Computed values

O vacancy near the interface of SiO<sub>2</sub> on Si<sub>0.75</sub>Ge<sub>0.25</sub>(001) strained to Si, 5.7 Å into the amorphous SiO2 from interface 1, total charge 0, reaction: Si-Si + HF → Si-F + H-Si; HISS (remark: one path at one site in one model; an end point may not be fully relaxed; the reactants have a lower arrangement; not checked against measurements); initial-state energy, E<sub>IS</sub>, with the lone neutral site and HF in the gas phase as the energy zero: 0.11 eV